Computed values

Within PBE, tetragonal PbBi2Te4 (I-4m2) is found to have a frequency of the lowest Γ-point optical mode (negative values denote imaginary frequencies) of -65.49 cm⁻¹.
Within CHGNet 0.3.0 (machine-learned potential), rhombohedral LaRu2BiO6 (R32) is found to have a frequency of the lowest Γ-point optical mode (negative values denote imaginary frequencies) of -396.0 cm⁻¹.
trigonal Ge3Si5 (P3m1) (-1.5% (0001) biaxial strain) was studied in GFN1-xTB (tight binding), where its frequency of the lowest Γ-point optical mode (negative values denote imaginary frequencies) equals 52.64 cm⁻¹.
tetragonal BiOBr was studied in MACE-MPA-0+D3(BJ) (machine-learned potential), where its frequency of the lowest Γ-point optical mode (negative values denote imaginary frequencies) equals 57.78 cm⁻¹.